According to DFT (r2SCAN), a phosphorus interstitial defect (P$_\text{i}$) in ZB gallium arsenide (q = -1) has a distance from P to Ga (the 3rd nearest Ga) of 3.07 Å, a stretching force constant between P and Ga (the 3rd nearest Ga) of 0.9 eV/Å², a distance from P to As (the 2nd nearest As) of 3.14 Å, a stretching force constant between P and As (the 2nd nearest As) of 1.3 eV/Å², a distance from P to As (the 3rd nearest As) of 3.26 Å and a stretching force constant between P and As (the 3rd nearest As) of 1.4 eV/Å².